According to r²SCAN+rVV10, Ac2GeI2 in No. 166 has a hole mass (in the ab plane) of 0.63 m_e and a hole mass (along c) of 21 m_e.
At the r²SCAN+rVV10 level, Al2Rb4S5 in No. 33 shows a hole mass (along a) of 5.2 m_e, a hole mass (along c) of 8.9 m_e and a hole mass (along b) of 41 m_e.
At the r²SCAN+rVV10 level, RhHgCsCl6 in No. 149 shows a hole mass (in the ab plane) of 6.7 m_e and a hole mass (along c) of 29 m_e.
At the r²SCAN level, K3TaO8 in No. 121 shows a hole mass (in the ab plane) of 4.1 m_e and a hole mass (along c) of 15 m_e.